Relaxed structures from a DFT study of the reaction O-Mn(C5H5)* + HCOOH → O-Mn(O2CH)* + CpH (co-reactant's ligand exchange; following O-H* + MnCp2 → O-Mn(C5H5)* + CpH; the grafted Mn is bonded to one O and one OH of the surface) on α-cristobalite SiO2(101) with 4.9 single silanols per nm²

They can include metastable forms and reference structures, such as a clean host or a free molecule. Learned potentials proposed many of the starting structures, and made any amorphous part.

A slab (C6H22MnO66Si32, net moment 5 μB), relaxed in r2SCAN+rVV10 with the first 40 atoms held:
127
Lattice="12.8567 0 0 -2.0524 12.6918 0 0 0 25" pbc="T T F"
H 7.08 2.814 6
H 3.353 5.987 6
H -0.375 9.16 6
H 8.755 12.333 6
H 1.73 0.184 6.474
H 10.859 3.357 6.474
H 7.132 6.53 6.474
H 3.405 9.703 6.474
O 5.86 1.102 7.332
O 2.133 4.275 7.332
O 11.262 7.448 7.332
O 7.535 10.621 7.332
Si 6.589 2.542 7.355
Si 2.862 5.715 7.355
Si -0.866 8.888 7.355
Si 8.264 12.061 7.355
Si 2.254 0.295 7.843
O 9.267 0.518 7.774
Si 11.383 3.467 7.843
O 5.539 3.691 7.774
Si 7.656 6.64 7.843
O 1.812 6.864 7.774
Si 3.929 9.813 7.843
O 10.941 10.037 7.774
O 0 2.816 7.898
O 9.129 5.989 7.898
O 5.402 9.162 7.898
O 1.675 12.335 7.898
Si 5.232 0.017 8.345
O 2.383 1.84 8.29
Si 1.505 3.19 8.345
O 11.512 5.013 8.29
Si 10.634 6.363 8.345
O 7.785 8.186 8.29
Si 6.907 9.536 8.345
O 4.058 11.358 8.29
O 7.806 2.577 8.414
O 4.078 5.75 8.414
O 0.351 8.923 8.414
O 9.481 12.096 8.414
Si 9.1 1.718 8.849
Si 5.38 4.893 8.85
O 10.407 2.669 8.866
O 6.681 5.849 8.864
Si 1.652 8.069 8.861
O 2.957 9.018 8.86
Si 10.777 11.238 8.853
O -0.778 12.194 8.864
O 5.285 0.651 9.823
O 10.656 6.996 9.828
O 6.942 10.188 9.817
O 1.517 3.783 9.851
O 8.857 1.143 10.34
O 10.547 10.674 10.349
O 5.201 4.322 10.35
O 1.479 7.531 10.376
Si 4.571 0.381 11.241
O 9.235 5.303 11.247
O 5.481 8.502 11.194
Si 6.258 9.921 11.244
O 1.708 11.684 11.171
O 0.002 2.188 11.31
Si 0.859 3.564 11.306
Si 9.992 6.736 11.269
O 3.573 1.621 11.532
O -0.098 4.819 11.641
O 8.952 7.927 11.605
O 5.224 11.112 11.581
Si 9.345 1.315 11.87
Si 5.67 4.543 11.884
Si 1.929 7.786 11.919
Si 11.044 10.854 11.881
O 10.806 0.66 12.049
O -0.343 10.248 12.068
O 7.14 3.939 12.152
O 3.401 7.172 12.191
O 9.49 2.871 12.279
O 5.763 6.106 12.265
O 2.027 9.341 12.313
O -1.726 12.417 12.302
O 5.716 0.392 12.395
Si 12.328 1.089 12.374
O 2.014 3.513 12.444
Si 8.697 4.274 12.388
O 11.15 6.775 12.397
Si 4.964 7.502 12.369
O 7.411 9.936 12.38
Si 1.176 10.733 12.404
Si 3.387 2.703 12.714
Si 8.727 9.065 12.738
Si 4.983 12.222 12.731
O 8.301 0.534 12.835
O 4.606 3.758 12.816
Si -0.363 5.953 12.767
O 10 10.052 12.832
O 0.883 6.975 12.856
O 12.493 1.796 13.835
O 8.942 4.957 13.848
O 5.27 8.218 13.805
O 1.369 11.524 13.767
H 3.255 0.941 14.106
O 3.354 1.913 14.148
H 6.187 8.15 14.111
H 9.853 4.932 14.17
O -0.719 5.252 14.195
O 8.354 8.353 14.159
H 5.074 10.56 14.227
O 4.702 11.452 14.158
H 8.744 7.491 14.34
H -0.216 4.471 14.445
H 12.554 1.222 14.6
H 2.878 7.91 14.841
H 4.773 2.179 14.99
Mn 2.46 10.938 15.305
O 5.659 2.177 15.459
H 0.374 8.588 15.526
C 2.594 8.574 15.642
C 1.277 8.914 16.021
O 4.906 0.178 16.114
C 5.774 1.039 16.083
H 4.568 9.126 16.53
C 3.492 9.23 16.528
H 6.741 0.927 16.586
C 1.352 9.789 17.134
C 2.718 9.972 17.459
H 0.513 10.23 17.653
H 3.103 10.58 18.264

A slab (C6H22MnO66Si32, net moment 5 μB), relaxed in r2SCAN+rVV10 with the first 40 atoms held:
127
Lattice="12.8567 0 0 -2.0524 12.6918 0 0 0 25" pbc="T T F"
H 7.08 2.814 6
H 3.353 5.987 6
H -0.375 9.16 6
H 8.755 12.333 6
H 1.73 0.184 6.474
H 10.859 3.357 6.474
H 7.132 6.53 6.474
H 3.405 9.703 6.474
O 5.86 1.102 7.332
O 2.133 4.275 7.332
O 11.262 7.448 7.332
O 7.535 10.621 7.332
Si 6.589 2.542 7.355
Si 2.862 5.715 7.355
Si -0.866 8.888 7.355
Si 8.264 12.061 7.355
Si 2.254 0.295 7.843
O 9.267 0.518 7.774
Si 11.383 3.467 7.843
O 5.539 3.691 7.774
Si 7.656 6.64 7.843
O 1.812 6.864 7.774
Si 3.929 9.813 7.843
O 10.941 10.037 7.774
O 0 2.816 7.898
O 9.129 5.989 7.898
O 5.402 9.162 7.898
O 1.675 12.335 7.898
Si 5.232 0.017 8.345
O 2.383 1.84 8.29
Si 1.505 3.19 8.345
O 11.512 5.013 8.29
Si 10.634 6.363 8.345
O 7.785 8.186 8.29
Si 6.907 9.536 8.345
O 4.058 11.358 8.29
O 7.806 2.577 8.414
O 4.078 5.75 8.414
O 0.351 8.923 8.414
O 9.481 12.096 8.414
Si 9.108 1.721 8.848
O 10.407 2.679 8.864
Si 5.376 4.891 8.852
O 6.68 5.845 8.867
Si 1.651 8.065 8.859
O 2.956 9.018 8.861
Si 10.779 11.236 8.853
O -0.778 12.195 8.862
O 5.242 0.662 9.826
O 1.514 3.856 9.809
O 10.653 7.01 9.822
O 6.932 10.171 9.826
O 8.936 1.144 10.348
O 10.568 10.658 10.344
O 5.186 4.306 10.355
O 1.474 7.495 10.36
O 9.188 5.371 11.246
O 1.74 11.69 11.237
Si 4.565 0.407 11.272
O 0.106 2.194 11.266
Si 0.861 3.625 11.258
Si 9.98 6.785 11.264
O 5.475 8.518 11.257
Si 6.261 9.932 11.266
O 3.567 1.635 11.618
O -0.165 4.821 11.604
O 8.964 7.996 11.597
O 5.247 11.15 11.586
Si 9.429 1.374 11.874
Si 5.68 4.523 11.879
Si 1.931 7.739 11.901
Si 11.087 10.864 11.869
O 10.895 0.771 12.142
O 7.151 3.926 12.149
O -0.313 10.229 12.071
O 9.533 2.942 12.237
O 3.4 7.11 12.167
O -1.649 12.436 12.225
O 2.062 3.69 12.344
O 5.762 6.084 12.258
O 2.055 9.292 12.274
O 5.762 0.459 12.38
Si 12.451 1.125 12.383
Si 8.701 4.315 12.379
O 11.135 6.803 12.396
Si 4.948 7.475 12.391
O 7.414 9.975 12.401
Si 1.213 10.683 12.432
Si 3.322 2.769 12.743
Si -0.393 5.949 12.749
Si 8.747 9.12 12.746
Si 5.038 12.299 12.699
O 8.363 0.594 12.817
O 0.877 6.939 12.841
O 10.018 10.109 12.833
O 4.679 3.685 12.87
O 8.929 4.974 13.85
O 1.425 11.377 13.829
O -0.168 1.778 13.856
O 5.218 8.128 13.858
H 0.74 1.725 14.19
O 2.92 2.151 14.182
H 9.84 4.95 14.176
O -0.757 5.231 14.167
H 6.136 8.092 14.163
O 8.384 8.405 14.166
O 4.759 11.598 14.166
H 5.68 2.86 14.303
H -0.311 4.405 14.382
H 8.838 7.585 14.385
H 5.258 10.799 14.375
H 3.533 1.518 14.597
O 6.36 2.567 14.952
Mn 2.688 11.272 15.29
O 4.988 0.842 15.422
C 6.035 1.459 15.566
H 2.899 8.178 15.592
H 6.829 1.121 16.238
C 2.886 9.048 16.232
H 5.05 9.558 16.393
C 4.023 9.796 16.631
H 0.723 9.326 16.674
C 1.745 9.649 16.809
C 3.581 10.866 17.45
C 2.168 10.778 17.554
H 4.211 11.591 17.946
H 1.531 11.44 18.122

A slab (C6H22MnO66Si32, net moment 1 μB), relaxed in r2SCAN+rVV10 with the first 40 atoms held:
127
Lattice="12.8567 0 0 -2.0524 12.6918 0 0 0 25" pbc="T T F"
H 7.08 2.814 6
H 3.353 5.987 6
H -0.375 9.16 6
H 8.755 12.333 6
H 1.73 0.184 6.474
H 10.859 3.357 6.474
H 7.132 6.53 6.474
H 3.405 9.703 6.474
O 5.86 1.102 7.332
O 2.133 4.275 7.332
O 11.262 7.448 7.332
O 7.535 10.621 7.332
Si 6.589 2.542 7.355
Si 2.862 5.715 7.355
Si -0.866 8.888 7.355
Si 8.264 12.061 7.355
Si 2.254 0.295 7.843
O 9.267 0.518 7.774
Si 11.383 3.467 7.843
O 5.539 3.691 7.774
Si 7.656 6.64 7.843
O 1.812 6.864 7.774
Si 3.929 9.813 7.843
O 10.941 10.037 7.774
O 0 2.816 7.898
O 9.129 5.989 7.898
O 5.402 9.162 7.898
O 1.675 12.335 7.898
Si 5.232 0.017 8.345
O 2.383 1.84 8.29
Si 1.505 3.19 8.345
O 11.512 5.013 8.29
Si 10.634 6.363 8.345
O 7.785 8.186 8.29
Si 6.907 9.536 8.345
O 4.058 11.358 8.29
O 7.806 2.577 8.414
O 4.078 5.75 8.414
O 0.351 8.923 8.414
O 9.481 12.096 8.414
Si 9.102 1.716 8.855
O 10.404 2.675 8.865
Si 5.378 4.89 8.857
O 6.68 5.847 8.865
Si 1.651 8.072 8.864
O 2.961 9.014 8.86
Si 10.781 11.238 8.853
O -0.779 12.199 8.861
O 5.275 0.685 9.801
O 1.508 3.829 9.827
O 10.627 6.982 9.836
O 6.941 10.179 9.819
O 8.903 1.135 10.354
O 5.19 4.325 10.363
O 1.46 7.583 10.395
O 10.596 10.661 10.35
O 1.707 11.7 11.139
Si 4.538 0.421 11.206
O -0.062 2.256 11.246
O 5.46 8.521 11.227
Si 6.235 9.947 11.241
Si 0.805 3.626 11.26
O 9.11 5.387 11.295
Si 9.935 6.786 11.275
O 3.523 1.653 11.467
O 5.207 11.158 11.526
O -0.144 4.893 11.577
O 8.947 8.026 11.587
Si 9.323 1.357 11.903
Si 5.58 4.531 11.922
Si 1.88 7.845 11.945
Si 11.055 10.925 11.885
O 10.794 0.779 12.207
O 3.346 7.221 12.224
O -0.336 10.354 12.189
O -1.727 12.507 12.2
O 5.707 0.471 12.33
O 9.409 2.93 12.254
O 7.053 3.959 12.258
O 5.656 6.099 12.303
Si 12.345 1.178 12.38
O 1.952 3.578 12.402
Si 8.615 4.324 12.421
O 11.085 6.801 12.414
Si 4.911 7.525 12.392
O 1.996 9.391 12.378
O 7.376 9.995 12.388
Si 1.207 10.824 12.445
Si 3.268 2.678 12.691
Si -0.413 5.985 12.745
Si 8.715 9.154 12.731
Si 4.935 12.259 12.683
O 8.261 0.558 12.842
O 4.526 3.7 12.834
O 9.978 10.153 12.828
O 0.813 7.031 12.862
O 1.504 11.713 13.726
O -0.23 1.831 13.849
O 5.228 8.251 13.826
H 3.157 0.832 13.947
O 8.887 4.951 13.901
O 2.952 1.798 14.024
H 4.879 10.473 14.044
O 4.579 11.396 14.047
H 0.69 1.763 14.144
O -0.741 5.222 14.15
H 6.155 8.219 14.11
H 9.811 4.952 14.188
O 8.351 8.435 14.151
H -0.341 4.358 14.294
H 8.812 7.622 14.379
H 6.308 2.724 14.915
O 5.37 0.639 15.25
H 1.306 8.956 15.294
Mn 2.741 11.412 15.27
O 5.645 2.829 15.619
C 5.034 1.672 15.807
H 3.951 8.916 15.778
C 1.844 9.634 15.942
C 3.247 9.623 16.192
H 4.215 1.75 16.523
C 1.276 10.701 16.694
H 0.241 11.008 16.674
C 3.547 10.701 17.086
C 2.317 11.351 17.387
H 4.516 10.961 17.483
H 2.204 12.231 18.005

A slab (C6H22MnO66Si32, net moment 5 μB), relaxed in r2SCAN+rVV10 with the first 40 atoms held:
127
Lattice="12.8567 0 0 -2.0524 12.6918 0 0 0 25" pbc="T T F"
H 7.08 2.814 6
H 3.353 5.987 6
H -0.375 9.16 6
H 8.755 12.333 6
H 1.73 0.184 6.474
H 10.859 3.357 6.474
H 7.132 6.53 6.474
H 3.405 9.703 6.474
O 5.86 1.102 7.332
O 2.133 4.275 7.332
O 11.262 7.448 7.332
O 7.535 10.621 7.332
Si 6.589 2.542 7.355
Si 2.862 5.715 7.355
Si -0.866 8.888 7.355
Si 8.264 12.061 7.355
Si 2.254 0.295 7.843
O 9.267 0.518 7.774
Si 11.383 3.467 7.843
O 5.539 3.691 7.774
Si 7.656 6.64 7.843
O 1.812 6.864 7.774
Si 3.929 9.813 7.843
O 10.941 10.037 7.774
O 0 2.816 7.898
O 9.129 5.989 7.898
O 5.402 9.162 7.898
O 1.675 12.335 7.898
Si 5.232 0.017 8.345
O 2.383 1.84 8.29
Si 1.505 3.19 8.345
O 11.512 5.013 8.29
Si 10.634 6.363 8.345
O 7.785 8.186 8.29
Si 6.907 9.536 8.345
O 4.058 11.358 8.29
O 7.806 2.577 8.414
O 4.078 5.75 8.414
O 0.351 8.923 8.414
O 9.481 12.096 8.414
Si 9.105 1.719 8.851
O 10.406 2.676 8.864
Si 5.375 4.889 8.859
O 6.68 5.843 8.867
Si 1.651 8.071 8.865
O 2.96 9.015 8.86
Si 10.779 11.238 8.853
O -0.778 12.195 8.862
O 5.287 0.667 9.811
O 1.513 3.844 9.817
O 10.64 6.994 9.83
O 6.939 10.169 9.824
O 8.915 1.141 10.349
O 10.563 10.668 10.347
O 5.172 4.321 10.369
O 1.467 7.575 10.395
Si 4.568 0.391 11.223
O 5.484 8.494 11.243
O 1.726 11.679 11.158
O 0.026 2.224 11.254
Si 0.839 3.624 11.26
O 9.144 5.375 11.267
Si 9.954 6.781 11.269
Si 6.251 9.924 11.253
O 3.558 1.629 11.492
O -0.142 4.858 11.6
O 8.955 8.007 11.592
O 5.223 11.132 11.555
Si 9.367 1.365 11.887
Si 5.613 4.514 11.915
Si 1.892 7.822 11.948
Si 11.052 10.899 11.876
O -0.341 10.292 12.108
O 10.839 0.779 12.167
O 9.46 2.935 12.249
O 7.093 3.946 12.201
O 3.362 7.203 12.217
O -1.697 12.474 12.224
O 5.665 6.071 12.326
O 5.727 0.422 12.359
Si 12.39 1.157 12.382
O 2.025 3.622 12.366
Si 8.65 4.32 12.401
O 11.106 6.795 12.405
Si 4.925 7.504 12.409
O 2.001 9.367 12.387
O 7.394 9.978 12.397
Si 1.18 10.781 12.428
Si 3.291 2.672 12.691
Si 8.728 9.129 12.743
Si 4.994 12.256 12.696
O 8.308 0.567 12.821
Si -0.405 5.968 12.755
O 9.991 10.129 12.834
O 4.601 3.647 12.876
O 0.834 6.996 12.861
O 1.388 11.645 13.745
O -0.214 1.821 13.849
O 5.236 8.216 13.847
O 8.9 4.972 13.872
H 3.114 0.879 13.992
O 2.92 1.841 14.037
H 6.158 8.167 14.144
O 4.708 11.464 14.113
H 0.698 1.754 14.17
H 9.815 4.955 14.184
O -0.752 5.224 14.163
O 8.365 8.408 14.159
H 5.047 10.558 14.174
H -0.347 4.367 14.334
H 8.82 7.591 14.384
H 5.287 3.168 14.652
O 5.329 0.915 15.314
Mn 2.682 11.492 15.253
O 5.378 3.13 15.63
H 1.252 8.779 15.807
C 5.359 1.887 16.043
H 3.927 8.796 15.978
C 1.845 9.495 16.357
C 3.261 9.517 16.431
H 5.378 1.823 17.137
C 1.35 10.594 17.093
C 3.641 10.628 17.229
H 0.31 10.858 17.217
H 4.652 10.903 17.495
C 2.458 11.296 17.634
H 2.406 12.164 18.277

A slab (C5H20MnO64Si32, net moment 3 μB), relaxed in r2SCAN+rVV10 with the first 40 atoms held:
122
Lattice="12.8567 0 0 -2.0524 12.6918 0 0 0 25" pbc="T T F"
H 7.08 2.814 6
H 3.353 5.987 6
H -0.375 9.16 6
H 8.755 12.333 6
H 1.73 0.184 6.474
H 10.859 3.357 6.474
H 7.132 6.53 6.474
H 3.405 9.703 6.474
O 5.86 1.102 7.332
O 2.133 4.275 7.332
O 11.262 7.448 7.332
O 7.535 10.621 7.332
Si 6.589 2.542 7.355
Si 2.862 5.715 7.355
Si -0.866 8.888 7.355
Si 8.264 12.061 7.355
Si 2.254 0.295 7.843
O 9.267 0.518 7.774
Si 11.383 3.467 7.843
O 5.539 3.691 7.774
Si 7.656 6.64 7.843
O 1.812 6.864 7.774
Si 3.929 9.813 7.843
O 10.941 10.037 7.774
O 0 2.816 7.898
O 9.129 5.989 7.898
O 5.402 9.162 7.898
O 1.675 12.335 7.898
Si 5.232 0.017 8.345
O 2.383 1.84 8.29
Si 1.505 3.19 8.345
O 11.512 5.013 8.29
Si 10.634 6.363 8.345
O 7.785 8.186 8.29
Si 6.907 9.536 8.345
O 4.058 11.358 8.29
O 7.806 2.577 8.414
O 4.078 5.75 8.414
O 0.351 8.923 8.414
O 9.481 12.096 8.414
Si 9.105 1.718 8.855
O 10.407 2.675 8.865
Si 5.378 4.894 8.855
O 6.681 5.848 8.863
Si 1.65 8.065 8.854
O 2.954 9.018 8.862
Si 10.781 11.236 8.855
O -0.777 12.196 8.862
O 5.234 0.672 9.817
O 1.519 3.825 9.827
O 10.647 7 9.826
O 6.938 10.186 9.818
O 1.455 7.486 10.348
O 10.591 10.654 10.348
O 8.917 1.146 10.36
O 5.194 4.348 10.365
O 5.467 8.513 11.208
Si 6.256 9.926 11.246
O 1.711 11.711 11.227
Si 4.536 0.432 11.251
O 0.035 2.189 11.253
Si 0.835 3.598 11.266
O 9.189 5.344 11.252
Si 9.971 6.765 11.265
O 3.551 1.662 11.595
O -0.172 4.821 11.586
O 8.95 7.973 11.593
O 5.22 11.128 11.569
Si 9.379 1.354 11.9
Si 5.643 4.561 11.908
Si 1.915 7.733 11.884
Si 11.074 10.868 11.884
O 3.387 7.115 12.14
O -0.319 10.262 12.14
O 10.847 0.759 12.177
O 7.113 3.955 12.177
O 2.046 9.293 12.236
O -1.688 12.441 12.237
O 9.465 2.917 12.286
O 5.757 6.126 12.306
O 5.735 0.472 12.354
Si 12.404 1.128 12.387
O 1.984 3.617 12.405
Si 8.665 4.315 12.398
O 11.126 6.793 12.398
Si 4.927 7.507 12.369
O 7.4 9.96 12.387
Si 1.228 10.688 12.422
Si -0.399 5.938 12.739
Si 8.731 9.101 12.739
Si 4.981 12.277 12.67
O 8.32 0.539 12.836
Si 3.316 2.768 12.759
O 4.583 3.774 12.841
O 0.865 6.94 12.832
O 10 10.095 12.826
O 5.153 8.27 13.803
O 1.513 11.367 13.819
O -0.197 1.789 13.855
O 8.917 4.998 13.857
H 4.82 10.547 14.126
O 4.58 11.489 14.086
H 0.718 1.744 14.17
O 2.979 2.061 14.18
H 9.831 4.971 14.173
O -0.747 5.208 14.155
H 6.053 8.21 14.154
O 8.371 8.383 14.157
H -0.331 4.358 14.333
H 8.749 7.512 14.323
H 3.539 1.32 14.48
Mn 2.783 11.779 15.112
H 4.04 1.488 16.602
H 0.411 11.967 16.577
C 4.364 0.462 16.682
C 1.476 11.986 16.753
C 5.688 0.002 16.904
H 6.583 0.607 16.868
C 2.276 10.852 17.106
H 1.928 9.838 17.221
C 3.601 11.288 17.17
H 4.466 10.662 17.337

A slab (C5H20MnO64Si32, net moment 5 μB), relaxed in r2SCAN+rVV10 with the first 40 atoms held:
122
Lattice="12.8567 0 0 -2.0524 12.6918 0 0 0 25" pbc="T T F"
H 7.08 2.814 6
H 3.353 5.987 6
H -0.375 9.16 6
H 8.755 12.333 6
H 1.73 0.184 6.474
H 10.859 3.357 6.474
H 7.132 6.53 6.474
H 3.405 9.703 6.474
O 5.86 1.102 7.332
O 2.133 4.275 7.332
O 11.262 7.448 7.332
O 7.535 10.621 7.332
Si 6.589 2.542 7.355
Si 2.862 5.715 7.355
Si -0.866 8.888 7.355
Si 8.264 12.061 7.355
Si 2.254 0.295 7.843
O 9.267 0.518 7.774
Si 11.383 3.467 7.843
O 5.539 3.691 7.774
Si 7.656 6.64 7.843
O 1.812 6.864 7.774
Si 3.929 9.813 7.843
O 10.941 10.037 7.774
O 0 2.816 7.898
O 9.129 5.989 7.898
O 5.402 9.162 7.898
O 1.675 12.335 7.898
Si 5.232 0.017 8.345
O 2.383 1.84 8.29
Si 1.505 3.19 8.345
O 11.512 5.013 8.29
Si 10.634 6.363 8.345
O 7.785 8.186 8.29
Si 6.907 9.536 8.345
O 4.058 11.358 8.29
O 7.806 2.577 8.414
O 4.078 5.75 8.414
O 0.351 8.923 8.414
O 9.481 12.096 8.414
Si 9.106 1.72 8.851
O 10.407 2.676 8.864
Si 5.377 4.891 8.857
O 6.68 5.846 8.864
Si 1.65 8.068 8.86
O 2.957 9.017 8.861
Si 10.778 11.237 8.852
O -0.776 12.192 8.863
O 5.276 0.653 9.824
O 1.52 3.825 9.827
O 10.645 6.999 9.826
O 6.937 10.166 9.827
O 10.552 10.668 10.345
O 8.916 1.146 10.35
O 5.18 4.329 10.362
O 1.459 7.541 10.377
Si 4.558 0.385 11.239
O 0.034 2.181 11.243
O 9.161 5.352 11.241
O 5.466 8.501 11.243
O 1.724 11.666 11.178
Si 0.843 3.586 11.268
Si 9.961 6.763 11.262
Si 6.25 9.918 11.256
O 3.55 1.61 11.54
O -0.155 4.811 11.6
O 8.949 7.979 11.592
O 5.229 11.133 11.561
Si 9.374 1.366 11.888
Si 5.62 4.522 11.911
Si 1.896 7.765 11.925
Si 11.043 10.873 11.876
O -0.348 10.255 12.082
O 10.839 0.76 12.164
O 7.101 3.938 12.17
O 3.368 7.152 12.184
O 9.472 2.931 12.265
O 5.709 6.085 12.312
O -1.698 12.442 12.251
O 5.71 0.404 12.391
Si 12.391 1.131 12.382
O 1.999 3.574 12.4
Si 8.65 4.315 12.386
O 11.114 6.773 12.396
Si 4.922 7.49 12.4
O 2.004 9.315 12.354
O 7.392 9.956 12.402
Si 1.176 10.719 12.402
Si 3.316 2.687 12.728
Si -0.408 5.928 12.748
Si 8.723 9.096 12.745
Si 5 12.259 12.694
O 8.308 0.57 12.818
O 4.576 3.7 12.839
O 0.843 6.945 12.847
O 9.988 10.097 12.832
O -0.225 1.808 13.846
O 8.897 4.999 13.845
O 5.187 8.208 13.846
O 1.377 11.519 13.763
H 3.132 0.909 14.055
O 3.003 1.872 14.104
O 4.708 11.484 14.124
H 0.682 1.76 14.18
H 9.808 4.961 14.171
O -0.757 5.195 14.161
H 6.093 8.132 14.177
O 8.37 8.368 14.16
H 5.136 10.622 14.229
H -0.373 4.327 14.32
H 8.761 7.503 14.327
Mn 2.646 11.449 15.207
H 6.581 0.281 16.97
H 4.065 1.226 16.961
C 4.352 0.192 17.08
C 3.629 12.386 17.079
C 3.568 10.977 17.246
H 4.411 10.306 17.32
H 0.341 11.842 17.292
C 1.42 11.79 17.268
C 2.196 10.611 17.356
H 1.82 9.609 17.504

A slab (C5H20MnO64Si32, net moment 5 μB), relaxed in r2SCAN+rVV10 with the first 40 atoms held:
122
Lattice="12.8567 0 0 -2.0524 12.6918 0 0 0 25" pbc="T T F"
H 7.08 2.814 6
H 3.353 5.987 6
H -0.375 9.16 6
H 8.755 12.333 6
H 1.73 0.184 6.474
H 10.859 3.357 6.474
H 7.132 6.53 6.474
H 3.405 9.703 6.474
O 5.86 1.102 7.332
O 2.133 4.275 7.332
O 11.262 7.448 7.332
O 7.535 10.621 7.332
Si 6.589 2.542 7.355
Si 2.862 5.715 7.355
Si -0.866 8.888 7.355
Si 8.264 12.061 7.355
Si 2.254 0.294 7.843
O 9.266 0.518 7.774
Si 11.383 3.467 7.843
O 5.539 3.691 7.774
Si 7.656 6.64 7.843
O 1.812 6.864 7.774
Si 3.929 9.813 7.843
O 10.942 10.037 7.774
O 0 2.816 7.898
O 9.129 5.989 7.898
O 5.402 9.162 7.898
O 1.675 12.335 7.898
Si 5.232 0.017 8.345
O 2.383 1.84 8.29
Si 1.505 3.19 8.345
O 11.512 5.013 8.29
Si 10.634 6.363 8.345
O 7.785 8.186 8.29
Si 6.907 9.536 8.345
O 4.058 11.358 8.29
O 7.806 2.577 8.414
O 4.078 5.75 8.414
O 0.351 8.923 8.414
O 9.48 12.096 8.414
Si 9.106 1.721 8.849
O 10.407 2.677 8.864
Si 5.376 4.889 8.855
O 6.678 5.847 8.864
Si 1.651 8.068 8.86
O 2.957 9.018 8.862
Si 10.778 11.238 8.852
O -0.776 12.193 8.864
O 5.281 0.661 9.818
O 1.526 3.827 9.828
O 10.651 7.005 9.824
O 6.908 10.167 9.833
O 8.926 1.146 10.349
O 5.183 4.296 10.346
O 10.556 10.667 10.346
O 1.464 7.531 10.374
Si 4.558 0.394 11.23
O 0.047 2.185 11.245
O 9.156 5.368 11.232
O 1.729 11.672 11.166
Si 0.856 3.589 11.272
Si 9.966 6.771 11.26
O 5.462 8.52 11.288
Si 6.247 9.935 11.282
O 3.543 1.613 11.526
O -0.141 4.815 11.606
O 8.961 7.992 11.591
O 5.239 11.154 11.624
Si 9.399 1.385 11.878
Si 5.634 4.499 11.889
Si 1.91 7.755 11.92
Si 11.058 10.874 11.873
O 7.117 3.915 12.148
O -0.333 10.254 12.076
O 10.856 0.764 12.162
O 9.51 2.952 12.239
O 3.375 7.13 12.185
O -1.68 12.443 12.244
O 5.728 6.068 12.251
O 2.026 9.311 12.331
O 5.708 0.426 12.379
Si 12.41 1.132 12.382
O 2.01 3.575 12.407
Si 8.659 4.319 12.37
O 11.118 6.772 12.394
Si 4.933 7.462 12.407
O 7.413 9.975 12.405
Si 1.193 10.714 12.386
Si 3.326 2.682 12.726
Si -0.4 5.934 12.75
Si 8.738 9.107 12.746
Si 5.007 12.32 12.717
O 8.327 0.615 12.822
O 4.592 3.688 12.829
O 0.848 6.955 12.849
O 10.007 10.101 12.838
O -0.205 1.799 13.849
O 8.894 4.996 13.835
O 1.434 11.487 13.759
O 5.189 8.087 13.886
H 3.213 0.907 14.072
O 3.018 1.86 14.097
H 0.703 1.748 14.179
H 9.802 4.956 14.167
O -0.749 5.208 14.167
H 6.111 8.101 14.179
O 8.385 8.379 14.162
O 4.709 11.652 14.201
H -0.349 4.35 14.34
H 8.769 7.511 14.326
H 5.43 11.166 14.616
Mn 2.713 10.89 15.085
H 2.958 7.925 15.736
C 2.88 8.865 16.263
H 5.013 9.477 16.462
H 0.687 9.093 16.585
C 3.969 9.698 16.633
C 1.688 9.475 16.725
C 3.445 10.835 17.301
C 2.032 10.695 17.353
H 4.019 11.647 17.723
H 1.344 11.396 17.802
